First-principles data

When SiMe3(NMe2) adsorbed on θ-TaN(0001), with a full layer of NH in the places of the next N (coverage 1.12 per nm², intact) is calculated with r2SCAN+rVV10 (remark: an idealized termination), the min. d(H···N), H-bond with surface N-H as the donor is 2.23 Å.